DFT results

TiSiO4 in F-43m
functional: PBE
remark: doubtful
harmonic mean of the directional hole effective masses: 1.674 m_e

Ge2SbBiTe5 in P3m1
functional: r2SCAN+rVV10
harmonic mean of the directional hole effective masses: 0.099 m_e

MgZn3S2Se2 in P3m1, +3% uniaxial strain along [1-100], other dimensions held
functional: optB88-vdW
harmonic mean of the directional hole effective masses: 0.438 m_e

MgSe₂Zn in Cm
functional: LDA
harmonic mean of the directional hole effective masses: 0.348 m_e